At the HSE06 on r2SCAN+rVV10 geometries level, yttrium-doped zinc blende GaN, 50 at.% on the cation sublattice (no applied stress, one SQS realization with cell contents Ga<sub>24</sub>Y<sub>24</sub>N<sub>48</sub>) (remark: this method missed its lab check) shows a calculated bandgap (counting any defect levels) of 2.80 eV.